First-principles data

Compound, Method, Remark, Result
Fm-3m ThP(100) on P42/nmc HfO2(001), r²SCAN+rVV10, this method failed a lab check: work of separation, work of separation 1.08 J/m²
film of Tl (0001) on YB-terminated YB₂ (11−21) (aluminium diboride type), r²SCAN+rVV10, this method failed its lab check, work of separation 1.20 J/m²; work of adhesion (at most twice the metal's surface energy) 0.94 J/m²; contact angle 0 degrees
orthorhombic Sr₂PdO₃ (001) on top of cubic TmN (100), r²SCAN+rVV10, -, work of separation 1.34 J/m²; shortest distance across 2.28 Å; interface dipole -1.38 eV
P42/mnm TaO2(100) on Fm-3m NdSb(100), r²SCAN+rVV10, -, work of separation 0.95 J/m²; shortest distance across 2.26 Å; contact potential 0.27 eV
cubic DyH₂ (111) on top of hexagonal MoTe₂ (0001), r²SCAN+rVV10, this method failed a lab check: work of separation, work of separation 0.72 J/m²
cubic InTe (100) on top of tetragonal Ca₄Sb₂O (001), r²SCAN+rVV10, this method failed a lab check: work of separation, work of separation 0.49 J/m²
cubic BaS (100) on top of tetragonal Bi₂OS₂ (001), r²SCAN+rVV10, -, work of separation 0.39 J/m²; shortest distance across 3.36 Å; interface dipole -0.64 eV
P-421m BaS3(001) on Fm-3m PbSe(100), r²SCAN+rVV10, -, work of separation 0.29 J/m²; shortest distance across 3.16 Å; interface dipole 0.09 eV
cubic CuS₂ (100) on top of orthorhombic AgCuS (010), r²SCAN+rVV10, this method failed a lab check: work of separation, work of separation 0.59 J/m²
rhombohedral Ti₅Al₂C₃ (0001) on top of cubic NbC (100), r²SCAN+rVV10, -, work of separation 3.75 J/m²; shortest distance across 2.23 Å; contact potential 1.05 eV
bilayer Cu2WS4, r²SCAN+rVV10, this method failed a lab check: work of separation, work of separation 0.286 J/m²
cubic Rh (111) on top of tetragonal Ba₂ZrS₄ (001), r²SCAN+rVV10, this method failed a lab check: work of separation, work of separation 1.73 J/m²
Fm-3m BaSe(100) on I4/mmm Rb2CaH4(001), r²SCAN+rVV10, -, work of separation 0.55 J/m²; shortest distance across 2.97 Å; interface dipole 0.95 eV
cubic TiW (110) [bcc (110)] on top of monoclinic Bi₂In₄S₉ (001), r²SCAN+rVV10, this method failed a lab check: work of separation, work of separation 3.26 J/m²
film of CuPd (110) on SiO₂ (0001) (quartz structure), r²SCAN+rVV10, this method failed a lab check: a work of adhesion's change between two substrates, work of separation 0.39 J/m²; work of adhesion (at most twice the metal's surface energy) 0.39 J/m²; contact angle 143 degrees
film of Cu (111) on Sn-terminated Zr₂SnC (0001) (211 MAX type), r²SCAN+rVV10, -, work of separation 2.62 J/m²; work of adhesion (at most twice the metal's surface energy) 2.62 J/m²; contact angle 66 degrees; spacing 2.29 Å
film of Re (0001) on Ta₂O₅ (100) (B-type pentoxide type), r²SCAN+rVV10, this method failed a lab check: a work of adhesion's change between two substrates, work of separation 1.25 J/m²; work of adhesion (at most twice the metal's surface energy) 1.25 J/m²; contact angle 128 degrees
film of V (110) on SrF₂ (110) (fluorite type), r²SCAN+rVV10, this method failed a lab check: a work of adhesion's change between two substrates, work of separation 0.82 J/m²; work of adhesion (at most twice the metal's surface energy) 0.82 J/m²; contact angle 136 degrees
tetragonal CuAl₂ (101) on top of hexagonal NiSb (10-10), r²SCAN+rVV10, -, work of separation 1.66 J/m²; shortest distance across 2.36 Å; contact potential -0.18 eV
film of Ag (001) on NbO (110) (niobium monoxide type), r²SCAN+rVV10, -, work of separation 2.11 J/m²; work of adhesion (at most twice the metal's surface energy) 2.11 J/m²; contact angle 51 degrees; spacing 2.09 Å
hexagonal Hf (10-11) on top of orthorhombic AuSn₄ (001), r²SCAN+rVV10, -, work of separation 2.97 J/m²; shortest distance across 2.82 Å; contact potential -0.40 eV
orthorhombic ScAlN₂ (010) [wurtzite (10-10)] on top of monoclinic HfZrO₄ (001) [ferroelectric hafnia (100)], r²SCAN+rVV10, -, work of separation 2.15 J/m²; shortest distance across 2.05 Å; interface dipole -2.19 eV
cubic Lu₂O₃ (110) on top of cubic ZnTe (110), r²SCAN+rVV10, -, work of separation 0.56 J/m²; shortest distance across 1.96 Å; interface dipole -1.52 eV
P213 RuSi(110) on P-4m2 AlInAs2(112) [zincblende (110)], r²SCAN+rVV10, -, work of separation 1.81 J/m²; shortest distance across 2.41 Å; interface dipole 0.90 eV